First-principles data

Crystal, Symmetry, Case, Functional, Remark, Result
amorphous InGaO_x (In/Ga = 1/2), -, "O atom (bonded to 1 In and 2 Ga; 1.68 Å from the defect) at interstitial H (charge +1; as a hydroxyl; nearest metals Ga at 2.5 Å, Ga at 2.6 Å, Ga at 2.8 Å, Ga at 2.9 Å and In at 3.1 Å)", HSE06 on r2SCAN geometries, such values missed their lab check; a learned potential made the glass; includes a lasting rearrangement of the glass, ¹⁷O quadrupolar coupling constant C_Q -3.99 MHz
one N atom on free-standing monolayer h-BN with a six-atom hole (one ring) whose 6 rim atoms each carry one H, -, where it lands, r2SCAN+rVV10, -, calculated Γ–Γ electronic gap with 72 membrane atoms per supercell 2.20 eV
an O vacancy with added H and F near the interface of Al2O3 on GaN(0001), -, "0.8 Å into the amorphous Al2O3 from interface 1, the Ga face, (0001), of GaN against Al2O3", TASK, one site in one model; shallow levels aren't counted, thermodynamically stable charge state for EF at the GaN valence band maximum 2 e; lowest-energy charge state with the Fermi level at the GaN CBM 0.00 e
"tetragonal ZrO2:Sn (P42/nmc, Sn at 6.25% of cations)", -, "-2% biaxial strain relative to the polar phase's (111) plane, lowest-energy orientation for this phase, one Zr30Sn2O64 SQS cell", r2SCAN+rVV10, this method missed its lab check, relative energy with respect to the ferroelectric Pca2_1 film 3.8 meV per formula unit
hexagonal La2O3, -, "Ge_La defect, spin magnetic moments of 1 and 0 μB in charge states 0 and -1, respectively, metastable in charge state 0", HSE06 + one-dimensional multiphonon theory, "one charge is never the lowest (negative U); the host also self-traps holes; from an extrapolated curve; other routes probably dominate; such values missed their lab check badly, and real capture can be far faster", "direct MPE hole capture cross section at 300 K (initial charge -1) 2.9e-17 cm²; direct MPE hole capture cross section at 150 K (initial charge -1) 7.1e-18 cm²; direct MPE hole capture cross section at 450 K (initial charge -1) 1.2e-16 cm²; hole trapping coefficient at 300 K via direct multiphonon emission, trap charge state -1 prior to capture 2.3e-10 cm³/s; Ea(σp) near 300 K, q = -1 before capture 0.08 eV"
h-BN, P6_3/mmc, "B_N–O_N pair, at the measured lattice, charge 0, spin 1/2, about C1 symmetry, nucleus: B with 1 N at 1.42 Å, 1 O at 1.53 Å and 1 B at 1.55 Å, 1.55 Å from the atom with the most spin", r2SCAN on HSE06 geometries, -, ¹¹B quadrupolar coupling constant CQ -4.64 MHz; Voronoi spin population of the atom 0.150 electrons
GaAl3P4, P-43m, "interstitial Ag, an ordered alloy", hybrid DFT (HSE06), a lower state may be missing; less sure for a partly filled d or f shell; this method missed its lab check, E(+/−) - E_VBM 2.01 eV; E_CBM - E(+/−) 0.29 eV
β-Si3N4(0001) with 6.0 F and 6.0 NH per nm², -, "etch step (*N)SiF3 + COF2(g) → *N(COF) + SiF4(g) (COF2 breaking the last Si-N back bond; once the site has reacted with 2 HF), 1.50 nm² cell", HSE06-D3(BJ)//r2SCAN+rVV10 with a CCSD(T) cluster correction, r2SCAN+rVV10 missed its lab check on barriers, "Ea (from the adsorbed state) 2.91 eV; E(TS) − E(separated reactants) 2.58 eV; E(TS) − E(adsorbed products) 3.75 eV; overall energy barrier (largest increase from any state to a subsequent one, including desorption) 2.91 eV"